When Cu$_{2}$MgTiS$_{4}$ in I$\bar{4}$2m is calculated with DFT-HSE06, the theoretical band gap is 1.95 eV. We ran DFT-HSE06 on Ca$_{2}$HfTiO$_{6}$ in P2$_{1}$/c and found that its theoretical band gap is 4.64 eV. We ran DFT-HSE06 on orthorhombic perovskite HoGaO$_{3}$ (remark: 4f levels left out) and found that its theoretical band gap is 5.81 eV. When Fr8Au5S in I-4 is calculated with DFT-r2SCAN, the theoretical band gap is 0.00 eV. We ran GW (G0W0@r2SCAN) on Zn$_{3}$(BO$_{3}$)(PO$_{4}$) in Cm and found that its theoretical band gap is 6.31 eV. We ran DFT-r2SCAN on Ba$_{2}$Sr$_{2}$Ag$_{3}$ in C2/m and found that its theoretical band gap is 0.00 eV. We ran DFT-HSE06 on Cs2HgI4 in P21/m and found that its theoretical band gap is 2.82 eV. When Tl$_{2}$CdMoF$_{6}$ in Fm$\bar{3}$m is calculated with DFT-HSE06, the theoretical band gap is 0.00 eV.